Calculated properties

With DFT-LDA, we obtain for antipolar orthorhombic (Pbca) ZrO2 with Gd on 6.25% of the cation sites and compensating vacancies on 1.56% of the O sites (clamped to the polar phase's (111) plane at -1% biaxial strain, in its own lowest orientation, one quasi-random Zr30Gd2O63 cell) (remark: not checked against measurements) a shortest edge of the pseudocubic cell of 4.995 Å, a middle edge of the pseudocubic cell of 5.048 Å and a longest edge of the pseudocubic cell of 5.200 Å.
With r²SCAN+rVV10, we obtain for a free-standing (111) slab of monoclinic (P21/c) ZrO2 with 3 cation layers (relaxed in-plane lattice parameters, as-cut surface areas, clean surfaces) (remark: not checked against measurements) a mean cation Bader charge in cation layer 1 (counted from the surface, mean of both faces) of 2.63 e and a mean cation Bader charge in cation layer 2 (counted from the surface, mean of both faces) of 2.67 e.
Calculations on a Cl atom (bonded to Si, and to In of the surface) of intact adsorbed Si2Cl6 on amorphous InGaZnO4 with 6.9 OH per nm² (coverage 0.86 per nm²) with r²SCAN+rVV10 (remark: one small patch, and a learned potential made the glass; the surface is metastable, as it has a lower form; at best metastable, as a reacted form is lower; a bond of the surface opens) yield a bond length Cl-Si of 2.22 Å, a bond length Cl-In (to the surface) of 2.79 Å and a height above the adsorbate-free surface's top heavy atom of 1.1 Å.
Calculations on an O atom (bonded to 2 Ga and 1 Zn; 3.61 Å from the defect) at interstitial H (charge -1; as H on metal; nearest metals Zn at 1.6 Å, In at 2.3 Å, In at 2.6 Å, Ga at 3.4 Å and In at 3.6 Å) in amorphous InGaZnO_x (In/Ga/Zn molar ratio 2/2/1) with r2SCAN meta-GGA (remark: such values missed their lab check; a learned potential made the glass; usually not the lowest form at this charge) yield a quadrupole coupling C_Q of ¹⁷O of 4.97 MHz and a field-gradient asymmetry η of 0.60.